Computed values

Q: What does rev-vdW-DF2 give for Ni2OSBr2 (Pmm2)?
A: The unit-cell edge length a is 3.300 angstrom, the lattice constant b is 4.270 angstrom, the c-axis length is 7.874 angstrom, the mass density is 4.867 g/cm^3, the average distance from each atom to its closest neighbor is 2.213 angstrom and the min. Br–1NN distance is 2.376 angstrom.

Q: What does DFT-PBEsol give for HgCdTe2 (P3m1)?
A: The unit-cell edge length a is 4.596 angstrom, the c-axis length is 7.533 angstrom, the mass density is 6.846 g/cm^3, the average distance from each atom to its closest neighbor is 2.816 angstrom, the min. Cd–1NN distance is 2.813 angstrom and the first-shell Cd bond distance (max.) is 2.822 angstrom.

Task: estimate the DFT-PBE result for SnGeO4 (I-4m2) (-1.2% uniaxial strain along [001]).
Answer: unit-cell edge length a 3.937 angstrom, c-axis length 9.699 angstrom, mass density 5.641 g/cm^3, average distance from each atom to its closest neighbor 1.942 angstrom, min. Ge–1NN distance 1.872 angstrom and first-shell Ge bond distance (max.) 1.997 angstrom

Q: What does DFT-PBEsol give for ZrFe2SrO6 (Imm2) (-0.5% biaxial strain in the (001) plane)?
A: The unit-cell edge length a is 5.396 angstrom, the lattice constant b is 7.448 angstrom, the c-axis length is 5.318 angstrom, the mass density is 6.006 g/cm^3, the average distance from each atom to its closest neighbor is 1.983 angstrom and the min. Fe–1NN distance is 1.861 angstrom.

Task: estimate the PBE+D3(BJ) result for BiInSe (P3m1) (+1.6% biaxial strain in the (0001) plane).
Answer: unit-cell edge length a 4.162 angstrom, c-axis length 22.30 angstrom, mass density 7.996 g/cm^3, average distance from each atom to its closest neighbor 2.974 angstrom, min. In–1NN distance 2.823 angstrom and first-shell In bond distance (max.) 3.182 angstrom

Task: estimate the PBE+D3(BJ) result for VMoS2Te2 (P3m1) (+1.5% uniaxial strain along [1-100]).
Answer: unit-cell edge length a 3.364 angstrom, c-axis length 12.72 angstrom, mass density 6.266 g/cm^3, average distance from each atom to its closest neighbor 2.485 angstrom, min. S–1NN distance 2.333 angstrom and first-shell S bond distance (max.) 2.431 angstrom

Q: What does DFT-PBEsol give for TaO2F (P4_2/mmc)?
A: The unit-cell edge length a is 3.946 angstrom, the c-axis length is 7.719 angstrom, the mass density is 6.408 g/cm^3, the average distance from each atom to its closest neighbor is 1.951 angstrom, the min. Ta–1NN distance is 1.930 angstrom and the first-shell Ta bond distance (max.) is 1.973 angstrom.

Task: estimate the DFT-r2SCAN result for Co3Ru3MoTi (P4mm) (at 6 GPa).
Answer: unit-cell edge length a 3.675 angstrom, c-axis length 7.359 angstrom, mass density 10.43 g/cm^3, average distance from each atom to its closest neighbor 2.537 angstrom, min. Co–1NN distance 2.491 angstrom and first-shell Co bond distance (max.) 2.601 angstrom

Q: What does DFT-PBE give for zinc-blende FeN (at 6 GPa) (remark: doubtful)?
A: The unit-cell edge length a is 4.220 angstrom, the mass density is 6.173 g/cm^3, the average distance from each atom to its closest neighbor is 1.827 angstrom, the min. Fe–1NN distance is 1.827 angstrom, the first-shell Fe bond distance (max.) is 1.827 angstrom and the volume change is -2.086 %.
When FeN (γ″, zincblende, F-43m) at ambient pressure is measured, a = 4.33 Å.

Q: What does DFT-PBEsol give for VSiC2 (P6_3mc)?
A: The unit-cell edge length a is 3.099 angstrom, the c-axis length is 10.44 angstrom, the mass density is 3.940 g/cm^3 and the average distance from each atom to its closest neighbor is 1.901 angstrom.

Task: estimate the r2SCAN+D3(BJ) result for IrTe2 (P-3m1) (+1.5% biaxial strain in the (11-20) plane).
Answer: unit-cell edge length a 3.971 angstrom, c-axis length 5.490 angstrom, mass density 10.05 g/cm^3, average distance from each atom to its closest neighbor 2.657 angstrom, min. Te–1NN distance 2.657 angstrom and first-shell Te bond distance (max.) 2.658 angstrom
In the lab, unstrained IrTe2 (CdI2 type, P-3m1) shows a = 3.93 Å. In the lab, unstrained IrTe2 (P-3m1) shows a density of 10.3 g/cm³ (X-ray density).

Task: estimate the PBE+U result for Zn3NiCsF9 (P-6c2).
Answer: unit-cell edge length a 7.467 angstrom and c-axis length 11.08 angstrom